When the (100) surface of Pd2InSb (Pmn21) (3.9 Å film) is calculated with PET-OMat-S (machine-learned potential), the surface energy is 0.69 J/m2. We ran PET-OMat-S (machine-learned potential) on a (010)-oriented orthorhombic CaCl2 surface (Pnnm, No. 58) (6.5 Å thick film) and found that its surface energy is 0.23 J/m2. When a (11-20)-oriented ordered In0.5Al0.5P0.5As0.5 surface (R3m, No. 160) (4.1 Å thick film) is calculated with PET-MAD-S 1.6 (machine-learned potential), the surface energy is 0.59 J/m2. We ran GGA-PBEsol on a (10-10)-oriented Mo2 W1 surface (P-3m1, No. 164) (15.4 Å thick film) and found that its surface energy is 3.33 J/m2.